Simulation summary

With N12-SX, we obtain for MnOsAl (P4/nmm, tetragonal) (+2% uniaxial strain along [100]) a calculated energy gap of 0.00 eV.

With PBEsol, we obtain for Li$_{2}$SrTiO$_{4}$ (I-42m, tetragonal) (on the lattice of Li2BaTiO4) a lowest optical-branch frequency at the BZ center (negative for an imaginary mode) of 124.4 cm-1, an average ε$_{∞}$ of 3.587, a polarization-averaged long-wavelength refractive index of 1.894 and a birefringence (n$_{e}$ − n$_{o}$) of 0.012.

Calculations on Ga$_{2}$SnTe$_{4}$ (C2/m, monoclinic) (on the lattice of Ga2GeTe4) with TM yield a density of states within about 0.2 eV of the Fermi energy of 0.332 states/eV per atom.

With r2SCAN, we obtain for ordered Sn$_{0.4}$Si$_{0.4}$Ge$_{0.2}$ (Cm, monoclinic) (remark: doubtful: the gap is so narrow that the bands may be inverted) a m$_{e}$* of 0.14 m₀.

Calculations on VAu (Pmma, orthorhombic) (on the lattice of VPt) with mBEEF (remark: doubtful: the cell isn't fully relaxed) yield a density of states within about 0.2 eV of the Fermi energy of 0.862 states/eV per atom and an average electron speed at the Fermi level of 3.012 10⁵ m/s.

With r2SCAN, we obtain for Ti3Si4C7 (R3m) a mean atomic volume of 11.5 Å³/atom.

Calculations on SrAlGa$_{4}$ (P6/mmm, hexagonal) with PBEsol yield a formation energy from the elements of -0.29 eV per atom.

With PET-MAD-S 1.6 (machine-learned potential), we obtain for TaGeP (P4/nmm, tetragonal) a mean atomic volume of 15.9 Å³/atom.